First-principles data

Na<sub>2</sub>CaMgF<sub>6</sub> (P2<sub>1</sub>/c) by r²SCAN, of the electrons alone, at long wavelengths => refractive index 1.396, optical birefringence 0.003
BaCaLu2F10 (I4/mmm) by r²SCAN, of the electrons alone, at long wavelengths => refractive index 1.564, optical birefringence 0.010
YPaO<sub>4</sub> (I4<sub>1</sub>/amd) by r²SCAN, of the electrons alone, at long wavelengths => refractive index 2.240, optical birefringence 0.049
Na<sub>2</sub>Te<sub>4</sub>O<sub>11</sub> (Imm2) by r²SCAN, of the electrons alone, at long wavelengths => refractive index 2.039, optical birefringence 0.052
RbSrVO<sub>4</sub> (Cmcm) by r²SCAN, of the electrons alone, at long wavelengths => refractive index 1.753, optical birefringence 0.035
RbBiO<sub>2</sub> (C2/c) by r²SCAN, of the electrons alone, at long wavelengths => refractive index 1.930, optical birefringence 0.316
orthorhombic antiperovskite Ca<sub>3</sub>AsN by r²SCAN, of the electrons alone, at long wavelengths => refractive index 2.718, optical birefringence 0.008
CuAl<sub>11</sub>O<sub>17</sub> (P6<sub>3</sub>/mmc) by r²SCAN, of the electrons alone, at long wavelengths => refractive index 1.702, optical birefringence 0.012